At the r2SCAN with spin–orbit coupling level, AsGe2P3Zn2 [C2, #5] shows a ratio of electrical conductivity to relaxation time along the highest-conductivity axis at 900 K without doping of 0.0039 ×10¹⁸ per Ω m s, a second-largest eigenvalue of the σ/τ tensor at zero doping and 900 K of 0.0035 ×10¹⁸ per Ω m s and a smallest eigenvalue of the σ/τ tensor at zero doping and 900 K of 0.0035 ×10¹⁸ per Ω m s. At the DFT (r2SCAN) level, MgGa2SnN4 (magnesium gallium tin nitride) [I-42m, #121] (remark: signs depend on the cell's orientation) shows an electronic contribution to the Pockels coefficient r63 of -0.66 pm/V and an electronic contribution to the Pockels coefficient r41 of -0.64 pm/V. At the r2SCAN+U+rVV10 level, FeBr3 (iron bromide) [R-3, #148] shows a Fe RMS displacement per axis at 298 K of 0.127 Å and a Br RMS displacement per axis at 298 K of 0.135 Å. At the DFT (r2SCAN) level, Ca2InN (calcium indium nitride) [Cmcm, #63] shows an rms displacement of Ca along the a axis at 298 K of 0.085 Å, a root-mean-square displacement of calcium atoms along b at 298 K of 0.089 Å, an rms thermal displacement of Ca atoms parallel to c at 298 K of 0.093 Å, an rms displacement of In along the a axis at 298 K of 0.206 Å, a root-mean-square displacement of indium atoms along b at 298 K of 0.112 Å and an rms thermal displacement of In atoms parallel to c at 298 K of 0.097 Å. At the r2SCAN with spin–orbit coupling level, p-type carriers in B2C2Mg [Pnnm, #58] shows a highest power factor normalised by the relaxation time at 300 K of 9.9 ×10¹⁰ W/(m K² s), a highest power factor normalised by the relaxation time at 600 K of 36 ×10¹⁰ W/(m K² s) and a highest power factor normalised by the relaxation time at 900 K of 69 ×10¹⁰ W/(m K² s). According to DFT (r2SCAN), Cd3SSe2 [Cc, #9] has a n (E ∥ b) of 2.484, an index of refraction (polarization at polar angle 63° from z, azimuth 0° from x) of 2.485 and an index of refraction (polarization at polar angle 27° from z, azimuth 180° from x) of 2.485. According to DFT-PBEsol, EuTl2 intermetallic [P63/mmc, #194] has a plasma energy of the carriers of each spin of 1.3 eV, a N(E_F) per spin of 0.15 per eV per atom, an EPC constant λ (each spin) of 0.15 and a transport e-ph coupling strength for each spin direction of 0.17. According to r2SCAN with spin–orbit coupling, p-type carriers in Zr2TiNi4Sb4 (zirconium titanium nickel antimonide) [I-42m, #121] (remark: The undoped crystal's own electrons and holes change the coefficient by 10 μV/K or more up to 10¹⁸ per cm³ at 600 K and up to 10¹⁹ at 900 K, and the second set's often at heavier doping and lower temperature too. Those values, of which some even have their sign reversed, hang on the gap, and on giving electrons and holes the same relaxation time. HSE06 gives these bands a gap of 0.69 eV) has a Seebeck coefficient α for a doping density of 1e+18/cm³ at 900 K of -30 μV/K, a Seebeck coefficient α for a doping density of 1e+19/cm³ at 900 K of 218 μV/K, a Seebeck coefficient α for a doping density of 1e+20/cm³ at 900 K of 321 μV/K and a Seebeck coefficient α for a doping density of 1e+21/cm³ at 900 K of 162 μV/K. At the r2SCAN with spin–orbit coupling level, AgSe3Te [C2/m, #12] (remark: The undoped crystal's own electrons and holes change the coefficient by 10 μV/K or more up to 10²⁰ per cm³ at 300 K, up to 10²⁰ at 600 K and up to 10²¹ at 900 K, and the second set's often at heavier doping and lower temperature too. Those values, of which some even have their sign reversed, hang on the overlap, and on giving electrons and holes the same relaxation time. r2SCAN can close a real gap. HSE06 gives these bands a gap of 0.16 eV) shows an undoped electrical conductivity over relaxation time at 300 K of 7.3 ×10¹⁸ per Ω m s, an undoped electrical conductivity over relaxation time at 600 K of 12 ×10¹⁸ per Ω m s and an undoped electrical conductivity over relaxation time at 900 K of 17 ×10¹⁸ per Ω m s. According to DFT (r2SCAN), AlHO5S [C2/c, #15] has a frequency-pressure slope of the highest phonon mode of 0.7 cm-1/GPa, a Grueneisen coefficient of the highest-lying vibrational mode of 0.01, a lowest mode gamma of vibrations at 50 cm-1 or higher of -19.1 and a bulk modulus of 83 GPa. According to r2SCAN+U and HSE06, Rb2NaMoF6 (rubidium sodium molybdenum fluoride) [Fm-3m, #225] has an ε(0) of 6.3. At the r2SCAN with spin–orbit coupling level, electron carriers in pseudo-orthorhombic Al2CaO8Si2 shows a Seebeck coefficient α for a doping density of 1e+18/cm³ at 600 K of -496 μV/K, a Seebeck coefficient α for a doping density of 1e+19/cm³ at 600 K of -301 μV/K and a Seebeck coefficient α for a doping density of 1e+20/cm³ at 600 K of -126 μV/K. According to r2SCAN+U, SrLaVO4 [I4mm] has a hull distance of 0.0 meV atom⁻¹ and a density of 5.98 g/cm^3. At the DFT (r2SCAN) level, Zn3Ga2Se6 (zinc gallium selenide) [R3, #146] shows a n (E ⊥ c) of 2.531 and a refractive index for light polarized along the c axis of 2.569. According to r2SCAN+U and HSE06, Na3Fe(CO3)(PO4) [P21/m] has an ε(0) of 7.0. At the DFT (r2SCAN) level, Ca3RuO6 (calcium ruthenium oxide) [R-3, #148] (at 300 K) (remark: metallic, and in good metals electrons carry most of the heat; the lattice part leaves out scattering by electrons, so may be too high) shows a lattice thermal conductivity κ_L of 6.4 W/m·K, a κ_L (isotopically pure) of 6.5 W/m·K, a polycrystalline lattice thermal conductivity (100 nm grain size) of 4.1 W/m·K, a lattice thermal diffusivity of 2.7 mm²/s, an isochoric heat capacity per unit volume of 2.42 MJ/(m³ K) and an anharmonic phonon linewidth as a percentage of phonon frequency (weighted by heat capacity) of 1.8.